According to BEEF-vdW, a substitutional cadmium impurity at the zinc site (Cd_Zn) in Zn2Au2Sr (I4/mmm) (dopant: Cd, 10%) has an average DOS within approximately ±0.4 eV of the Fermi level of 0.419 states/eV per atom. According to r2SCAN, CoAl11 (P-3m1) has an average DOS within approximately ±0.4 eV of the Fermi level of 0.419 states/eV per atom, a spin polarization P close to the Fermi level of -12.88 % and a maximum local spin moment of 1.067 Bohr magnetons. According to LDA, Ti (P6/mmm) has an average DOS within approximately ±0.4 eV of the Fermi level of 1.210 states/eV per atom. According to LDA, AlAuHf (P-6m2) (remark: doubtful) has an average DOS within approximately ±0.4 eV of the Fermi level of 0.511 states/eV per atom. According to HSE06, W5NbTa2Ge2Si14 (P4mm) (long dopant–dopant distance) has an average DOS within approximately ±0.4 eV of the Fermi level of 0.191 states/eV per atom. At the PBEsol level, PdNi7 (Fm-3m) shows an average DOS within approximately ±0.4 eV of the Fermi level of 1.514 states/eV per atom, a spin polarization P close to the Fermi level of -63.55 % and a maximum local spin moment of 0.720 Bohr magnetons. According to PBEsol, Mn2CuGe2 (P2/c) has an average DOS within approximately ±0.4 eV of the Fermi level of 0.597 states/eV per atom, a spin polarization P close to the Fermi level of -9.35 % and a maximum local spin moment of 1.793 Bohr magnetons. At the PBEsol level, HfVGaN (P-3m1) shows an average DOS within approximately ±0.4 eV of the Fermi level of 0.533 states/eV per atom. At the PBEsol level, a substitutional molybdenum impurity at the titanium site (Mo_Ti) in InRhIrTi (I-4m2) (1 out of 8) shows an average DOS within approximately ±0.4 eV of the Fermi level of 0.446 states/eV per atom, a spin polarization P close to the Fermi level of 5.83 % and a maximum local spin moment of 0.450 Bohr magnetons. At the r2SCAN level, Ga4PtRh (P4/mmm) (remark: doubtful) shows an average DOS within approximately ±0.4 eV of the Fermi level of 0.436 states/eV per atom. According to PBEsol, ZnMg4Sr (Pmma) has an average DOS within approximately ±0.4 eV of the Fermi level of 0.496 states/eV per atom. At the PBEsol level, neutral antisite iridium on the silicon sublattice (Ir_Si) (site 2 of 2) in ordered Sr0.5Ca0.5IrSi (P4mm) (cell size N_atoms = 24) shows an average DOS within approximately ±0.4 eV of the Fermi level of 0.514 states/eV per atom.